Simulation summary

| crystal | symmetry | system | theory | remark | formation energy [eV] |
|---|---|---|---|---|---|
| ScHf$_{5}$N$_{5}$ | P-1, #2 | neutral V$_\text{Hf}$ (site 3 of 3), 33-atom supercell, referenced to the pure elements | DFT-HSE06 | doubtful: it includes the strain energy of another functional's geometry | 3.04 |
| BaFe2F8 | C2 | neutral F vacancy (site 2 of 4), 33-atom cell, from the pure elements | DFT-PBEsol | - | 3.16 |
| Sc$_{4}$Rh$_{2}$PdZn | R-3m, #166 | neutral Pd$_\text{Rh}$, 32-atom supercell, referenced to the pure elements | r2SCAN+SOC | doubtful: it includes the strain energy of another functional's geometry | 0.21 |
| MgLaPtGe2 | I-4m2 | neutral La-on-Mg antisite, 25-atom cell, from the pure elements | vdW-DF3-opt2 | doubtful: it includes the strain energy of another functional's geometry | 0.98 |
| CsLiCdO$_{2}$ | C2/m, #12 | neutral H$_\text{i}$, 30-atom supercell, referenced to the pure elements | DFT-HSE06 | doubtful: it includes the strain energy of another functional's geometry | 1.02 |
| Sr$_{3}$ZnN | Pm-3m, #221 | neutral V$_\text{Zn}$, 35-atom supercell, referenced to the pure elements | r2SCAN+SOC | - | 0.42 |
| Ba2TaRuO6 | P4/mmm | neutral O vacancy (next to 1 Ru and 1 Ta), 30-atom cell, from the pure elements | SevenNet-0 (machine-learned potential) | - | 4.77 |
| In$_{8}$N$_{7}$As | Pm, #6 | neutral V$_\text{In}$ (site 8 of 8), 32-atom supercell, referenced to the pure elements | DFT-r2SCAN | - | 1.41 |
| ordered GaP$_{0.625}$As$_{0.375}$ | R3m, #160 | neutral Ga$_\text{P}$ (site 2 of 5), 48-atom supercell, referenced to the pure elements | SevenNet-0 (machine-learned potential) | - | 1.38 |
| Cd$_{6}$Zn$_{2}$SSe$_{7}$ | P3m1, #156 | neutral S$_\text{i}$, 48-atom supercell, referenced to the pure elements | MACE-MPA-0+D3(BJ) (machine-learned potential) | - | 0.67 |
| AsP$_{3}$ | R3, #146 | neutral H$_\text{i}$, in the arsenic-rich limit, using a cell of 36 atoms | DFT-PBEsol | - | 0.78 |
| SrPtCuAs$_{2}$ | P4/nmm, #129 | neutral As$_\text{i}$, 30-atom supercell, referenced to the pure elements | DFT (LDA) | doubtful: it includes the strain energy of another functional's geometry | 1.37 |
| BaLaF5 | C2/c | neutral Cu interstitial, 28-atom cell, from the pure elements | r2SCAN+rVV10 | doubtful: it includes the strain energy of another functional's geometry | 4.24 |
| Ni$_{2}$CuAl$_{5}$ | R3m, #160 | neutral V$_\text{Al}$ (site 2 of 5), 32-atom supercell, referenced to the pure elements | BEEF-vdW | doubtful: it includes the strain energy of another functional's geometry | 0.80 |
| Ca$_{3}$PdGa$_{3}$Ge$_{2}$ | P31m, #157 | neutral Pd$_\text{Ge}$, 54-atom supercell, referenced to the pure elements | DFT-HSE06 | doubtful: it includes the strain energy of another functional's geometry | -0.60 |
| rhombohedral Pb4 S1 Se1 Te2 | R-3m, #166 | neutral V_Pb center (next to 3 Se and 3 Te), 32 atoms per supercell, pure elements as reference | SCAN | doubtful: it includes the strain energy of another functional's geometry | 2.34 |
| In$_{5}$AlP$_{4}$As$_{2}$ | Pm, #6 | neutral Al$_\text{P}$ (site 4 of 4), 24-atom supercell, referenced to the pure elements | vdW-DF-cx | doubtful: it includes the strain energy of another functional's geometry | 2.72 |
| LaYInGa | P4mm, #99 | neutral La$_\text{Y}$, 32-atom supercell, referenced to the pure elements | DFT-r2SCAN | - | 0.21 |
| La$_{4}$IrPdTe$_{2}$ | P2/m, #10 | neutral V$_\text{Te}$ (site 1 of 2), 32-atom supercell, referenced to the pure elements | r2SCAN+SOC | doubtful: it includes the strain energy of another functional's geometry | 3.72 |
| TaCu$_{2}$Al | P4/mmm, #123 | neutral Al$_\text{Cu}$, 32-atom supercell, referenced to the pure elements | SOGGA11 | doubtful: it includes the strain energy of another functional's geometry | 0.16 |
| MnFe2Al | F-43m | neutral Al vacancy, 32-atom cell, from the pure elements | DFT-r2SCAN | doubtful: the cell may not be fully relaxed | 1.27 |
| Sc4As3S | Cmmm | neutral S-on-As antisite (site 1 of 2), 32-atom cell, from the pure elements | DFT-r2SCAN | - | -1.04 |
| Y$_{8}$P$_{3}$Se$_{4}$S | R-3m, #166 | neutral P$_\text{i}$, 32-atom supercell, referenced to the pure elements | DFT-PBEsol | - | 2.42 |
| Mg$_{2}$WPd$_{9}$ | P4/mmm, #123 | neutral V$_\text{Mg}$, 48-atom supercell, referenced to the pure elements | DFT-PBEsol | - | 3.54 |